DFT results

Calculations on MgAu5Ag2 (I4/mmm) with PET-MAD-S 1.6 (machine-learned potential) yield a bulk elastic modulus of 104 GPa.